Simulation summary

[HSE06 hybrid DFT] Si (elemental silicon), defect pair of S on a lattice site and Ge on a lattice site, net magnetization 1 μB (q = +1), 0 μB (q = 0): configuration coordinate displacement ΔQ for the +1/0 transition = 0.92 amu^½ Å, largest atom displacement on changing charge state, +1/0 = 0.10 Å
[HSE06 hybrid DFT] AlN (aluminium nitride), nitrogen–aluminum divacancy, N↑ − N↓ equivalent to 1 μB at q = +1 and 0 μB at q = 0, higher-lying local minimum at q = 0: configuration coordinate displacement ΔQ for the +1/0 transition = 1.22 amu^½ Å, largest atom displacement on changing charge state, +1/0 = 0.11 Å
[DD-r2SCAN] monoclinic HfO2 (space group P21/c), F on O's site next to Lu on Hf's site, on the O site with 3 Hf neighbours at a mean 2.08 Å, net spin 1 μB at charge +1 and 0 μB at charge 0: configuration coordinate displacement ΔQ for the +1/0 transition = 3.53 amu^½ Å, largest atom displacement on changing charge state, +1/0 = 0.17 Å
[HSE06 hybrid DFT] O interstitial near the amorphous HfO2/amorphous Al2O3 interface, 3.2 Å into the amorphous HfO2 layer from interface #2, charge-+2 geometry bonded to 1 Al + 1 Hf + 1 O, charge--2 geometry bonded to 1 Al + 2 Hf (remark: one site in one model; a metastable level; this method missed its lab check; includes rebonding): configuration coordinate displacement ΔQ for the 0/-1 transition = 22.7 amu^½ Å
[HSE06 hybrid DFT] 3C-carborundum (space group #216), F-on-C substitution, net magnetization 0 μB (q = +3), 1 μB (q = +2): configuration coordinate displacement ΔQ for the +3/+2 transition = 0.52 amu^½ Å, largest atom displacement on changing charge state, +3/+2 = 0.09 Å
[HISS] rhombohedral lanthanum aluminium oxide (space group #167), Cu-on-Al substitution, net magnetization 0 μB (q = +2), 1 μB (q = +1) (remark: the spin is unsure): configuration coordinate displacement ΔQ for the +2/+1 transition = 1.76 amu^½ Å, largest atom displacement on changing charge state, +2/+1 = 0.13 Å
[DD-r2SCAN] GaN (gallium mononitride), defect pair of a H interstitial and a Fe-on-Ga substitution, N↑ − N↓ equivalent to 5 μB at q = +1 and 4 μB at q = 0, higher-lying local minimum at q = 0: configuration coordinate displacement ΔQ for the +1/0 transition = 2.90 amu^½ Å, largest atom displacement on changing charge state, +1/0 = 0.30 Å
[DD-r2SCAN] α-quartz silicon(IV) oxide, defect pair of a H interstitial and a F-on-O substitution, net magnetization 1 μB (q = +1), 0 μB (q = 0) (remark: one charge is never the lowest (negative U)): configuration coordinate displacement ΔQ for the +1/0 transition = 5.63 amu^½ Å, largest atom displacement on changing charge state, +1/0 = 0.77 Å
[HSE06 hybrid DFT] cubic yttrium sesquioxide (space group #206), Ni-on-Y substitution, 6-fold O-coordinated Y site, mean distance 2.28 Å, total magnetic moment 0 μB for q = +1 and 1 μB for q = 0: configuration coordinate displacement ΔQ for the +1/0 transition = 2.81 amu^½ Å, largest atom displacement on changing charge state, +1/0 = 0.37 Å
[HSE06 hybrid DFT] β-gallium sesquioxide, defect pair of an O vacancy and a Zr-on-Ga substitution, mean bond lengths 2.00 Å to the 6 O neighbours of the Ga site and 1.87 Å to the 3 Ga neighbours of the O site, net magnetization 1 μB at charge +2 and 0 μB at charge +1, metastable configuration of charge +2 (remark: one charge is never the lowest (negative U); the pair isn't bound at some charges): configuration coordinate displacement ΔQ for the +2/+1 transition = 3.75 amu^½ Å, largest atom displacement on changing charge state, +2/+1 = 0.27 Å
[HSE06+D3(BJ)] O vacancy near the interface between amorphous HfO2 and monolayer WSe2, HfO2 on top, z = 6.3 Å into a-HfO2 (z = 0 at interface 1), bonding neighbors: 3 Hf (remark: one site in one model; one charge is only metastable; the glass itself may hold the carrier; a nearby site is lower; a lower state of another sort isn't counted; includes a wider rearrangement of the stack; not converged with the cell's size; a lower structure may be missing; this method missed its lab check; includes rebonding): configuration coordinate displacement ΔQ for the +2/0 transition = 28.7 amu^½ Å
[HISS] InGaZnO4 (indium gallium zinc oxide) (space group #10), defect pair of a Ga vacancy and a Hf-on-In substitution, ordered cation arrangement, at the In site with 6 O nearest neighbours, mean distance 2.19 Å, net magnetization 3 μB in charge state +3 and 2 μB in charge state +2 (remark: the same atoms are lower as another defect; the spin is unsure; an unsure charge correction): configuration coordinate displacement ΔQ for the +3/+2 transition = 3.84 amu^½ Å, largest atom displacement on changing charge state, +3/+2 = 0.28 Å